Task: estimate the DFT (PBEsol) result for Al3 As1 P2 [P3m1].
Answer: polycrystalline transverse sound velocity 3.921 km s⁻¹ and elastic Debye temperature θ_D 469.2 K